First-principles data

At the LDA level, B2InN3 (space group Cmcm) (at 4 GPa) shows a calculated smallest direct gap of 0.593 eV.

As measured, SeSr (Fm-3m) has a smallest direct gap of 4.47 eV (NaCl structure, 2 K, at X). According to MS2, rock-salt SeSr has a calculated smallest direct gap of 3.173 eV.

According to AM05, Au2S (space group Pn-3m) (at 3 GPa) has a calculated smallest direct gap of 1.893 eV.

As measured, CdSe (P63mc) has a band gap of 1.73 eV (wurtzite). At the GW (G0W0@PBE) level, cadmoselite (CdSe) shows a calculated smallest direct gap of 1.309 eV.

According to HSEsol, S8Sn3Zr (space group R-3m) has a calculated smallest direct gap of 1.515 eV.

At the LDA+SOC level, zinc-blende SiGe (space group F-43m) (at 2 GPa) shows a calculated smallest direct gap of 1.710 eV.

At the B3LYP level, La2LuO6Y (space group P3m1) shows a calculated smallest direct gap of 5.540 eV.

According to HSE06, ordered Sc0.25In0.75N (space group Cm) has a calculated smallest direct gap of 1.866 eV.

According to mBJ, ordered Sn0.5Ge0.25Si0.25O2 (space group Pmmm) (+1.5% [010]/[100] shear strain) has a calculated smallest direct gap of 2.892 eV.

Experiment gives LiO3Ta (R3c) a smallest direct gap of 4.9 eV (298 K). According to HSE06@PBE, LiO3Ta (space group Pnma) has a calculated smallest direct gap of 4.480 eV.

According to GLLB-SC, O6Sc2SiZn (space group I4/m) has a calculated smallest direct gap of 4.739 eV.

According to PBEsol, BaHf2O6Sn (space group Pmm2) (-0.8% biaxial strain parallel to (001)) has a calculated smallest direct gap of 3.253 eV.